Simulation summary

According to r2SCAN, Ir2 Rh7 [#162] has a worst-axis resistivity scaling figure of merit ρ_0 × λ of 4.75 ×10⁻¹⁶ Ω m².

At the r2SCAN level, Al1 La3 Ru1 [#2] shows a worst-axis resistivity scaling figure of merit ρ_0 × λ of 48.9 ×10⁻¹⁶ Ω m².

At the r2SCAN level, Co2 In1 Ti3 [#123] shows a worst-axis resistivity scaling figure of merit ρ_0 × λ of 61.2 ×10⁻¹⁶ Ω m².

According to r2SCAN, Ag3 Al2 Yb1 [#65] has a worst-axis resistivity scaling figure of merit ρ_0 × λ of 15.5 ×10⁻¹⁶ Ω m².

At the r2SCAN level, Au1 B2 Nb4 Sn1 [#187] shows a worst-axis resistivity scaling figure of merit ρ_0 × λ of 36.0 ×10⁻¹⁶ Ω m².

According to r2SCAN, Mg14 Ni1 Sn1 [#38] has a worst-axis resistivity scaling figure of merit ρ_0 × λ of 18.9 ×10⁻¹⁶ Ω m².

At the r2SCAN level, Cu3 La2 [#63] shows a worst-axis resistivity scaling figure of merit ρ_0 × λ of 23.9 ×10⁻¹⁶ Ω m² and a degree of spin polarization of the current of -6 %.

At the r2SCAN level, Ag1 Pd1 Ti1 Zr1 [#99] shows a worst-axis resistivity scaling figure of merit ρ_0 × λ of 25.2 ×10⁻¹⁶ Ω m².